{"formula": "clean Cu(111) surface after addition of 6.1 Cl/nm²", "case": "recoil ejection of CuCl from the surface, single trajectory, E_recoil = 6.766 eV, whole-group kick of CuCl (shared ligands counted) outward along the surface normal, 9 Cu-Cu + 2 Cl-Cu anchoring bonds, Cu depth 1.86 Å below the highest atom, 0.66 nm² cell at 0 K", "xc": "r²SCAN molecular dynamics", "magnetisation integrated within the CuCl group's atomic spheres at t = 15.18 fs [μB]": 0.00, "magnetisation integrated within the CuCl group's atomic spheres at t = 30.37 fs [μB]": 0.00, "magnetisation integrated within the CuCl group's atomic spheres at t = 45.85 fs [μB]": 0.00, "magnetisation integrated within the CuCl group's atomic spheres at t = 62.72 fs [μB]": 0.00, "magnetisation integrated within the CuCl group's atomic spheres at t = 81.31 fs [μB]": 0.00, "magnetisation integrated within the CuCl group's atomic spheres at t = 103.49 fs [μB]": 0.00}